DFT results

r²SCAN predicts that ScHf2As (Cmcm, orthorhombic) has an elastic Debye temperature of 294.8 K.

GGA-PBEsol gives Cd2Ge3O8 (C2/m) an elastic Debye temperature of 423.7 K.

GGA-PBEsol predicts that Mg2ZrSiO6 (R3, rhombohedral) has an elastic Debye temperature of 776.8 K.

GFN1-xTB (tight binding) predicts that Ga4PAs3 (Amm2, orthorhombic) has an elastic Debye temperature of 295.3 K.